Computed values

Task: estimate the B2GP-PLYP-D3(BJ)//ωB97X-D3(BJ) result for the reaction GeF(NH$_2$)$_2$(g) + e⁻ → GeF(NH$_2$)(g) + NH$_2$⁻(g) (remark: not checked against measurements).
Answer: thermodynamic threshold energy at 0 K 0.71 eV

Task: estimate the rev-vdW-DF2 result for the band of the symmetric C-H stretch of CH3 bonded to C (2 modes per cell) at the reacting site after the step O-H* + Hf(MeCp)2Me(OMe) → O-Hf(MeCp)2(OMe)* + CH4 on hydroxylated α-Al2O3(0001), with 15.3 bridging OH per nm² (1.4 nm² cell) (remark: such values missed their lab check in r2SCAN+rVV10; the product may have lower forms).
Answer: intensity-weighted band center in the harmonic approximation 2918 cm-1

Task: estimate the ωB97M-V//r²SCAN+rVV10 result for the etch step *Hf + *OH + HI(g) → *Hf-I + H2O(g) (HI turning OH into H2O) on aminated monoclinic HfO$_2$ (001), bearing 3.8 bridging NH$_2$ per nm² and 3.8 bridging OH per nm² (1.06 nm² surface cell) (remark: not checked against measurements; other bonds change too; the surface is metastable, as it has a lower form).
Answer: overall reaction energy, separated reactants to separated products 0.88 eV, ΔE from separated reactants to adsorbed products, prior to desorption -1.56 eV and energy to desorb the gaseous product 2.44 eV

Q: What does r²SCAN+rVV10 give for an unsupported (100) nanosheet comprising 2 cationic layers of antipolar Pbca-ZrO$_2$ (clean slab, indexed to a 10.1 × 5.3 × 5.1 Å bulk cell) (remark: not checked against measurements)?
A: The surface energy per unit area (mean of both faces) is 1.95 J/m², the E − E(bulk monoclinic P21/c) is 1647.9 meV per cation, the relative energy of the parent bulk polymorph, referenced to bulk monoclinic P21/c is 21.0 meV per cation and the vacuum-level difference ΔE$_{vac}$ between the two sides (absolute value) is 0.00 eV.

Q: What does ωB97X-D3(BJ) give for the gas-phase reaction HCl + SiH(OSiH3)3 → H2 + SiCl(OSiH3)3 (second reactant: a molecular model of a hydride; surface modeled: silica)?
A: The reacting H-Cl bond length in reactant 1 is 1.28 angstrom, the first-reactant Mayer bond order for the H–Cl bond that undergoes reaction is 0.99, the d(Si–H) of the reacting bond in the second reactant is 1.47 angstrom, the Si-H Mayer BO (reacting bond, reactant 2) is 0.97 and the partial atomic charge (Hirshfeld) on the reacting silicon of the second reactant is 0.56 e.

Q: What does r²SCAN+rVV10 give for WCl$_5$ on an a-InGaZnO$_4$ surface with an OH density of 6.9 nm⁻² (molecular adsorbate, areal density 0.86 nm⁻²) (remark: one small patch, and a learned potential made the glass; the surface is metastable, as it has a lower form; a bond of the surface opens)?
A: The Bader charge on the adsorbate (net, positive for electron loss) is -0.46 e, the change in vacuum level on adsorption is 1.11 eV and the adsorbate spin magnetic moment from Hirshfeld partitioning (absolute value) is 1.02 μ_B.

Task: estimate the ωB97M-V/C-PCM//B3LYP-D4 with no outer waters and a literature proton hydration energy result for the aqueous half-reaction [Cu(CHN4)(H2O)4]⁺ + e⁻ ⇌ [Cu(CHN4)(H2O)2] + 2 H2O (ligand, in any protonation state: tetrazolate) (remark: the same calculation in ωB97M-V/SMD missed its lab check; a structure keeps a stray imaginary mode).
Answer: standard half-cell reduction potential versus SHE 0.85 V

Q: What does PBEsol + dilute-defect thermodynamics with r²SCAN vibrations give for an Al monovacancy in Al-Zr compound Al$_3$Zr (I4/mmm) (DO23 phase, 4-fold site with -4m2 symmetry) (remark: the same calculation in r2SCAN missed its lab check on diffusion in compounds)?
A: The log10 of the equilibrium defect concentration per lattice site at 400 °C in the stoichiometric crystal is -15.9, the log10 of the equilibrium defect concentration per lattice site at 400 °C with 0.2 at.% excess Al is -18.5 and the log10 of the equilibrium defect concentration per lattice site at 400 °C with 0.2 at.% excess Zr is -13.7.